Simulation summary

1. Co2Si in Pnma, Ni substituting for Si, 1 in 8: HSE06 (remark: doubtful: the cell isn't fully relaxed) DOS near E$_F$ (about ±0.4 eV) 0.169 states/eV per atom, spin polarization around the Fermi energy 27.09 %, total spin moment per cell 25.65 μB, maximum local spin moment 2.051 μB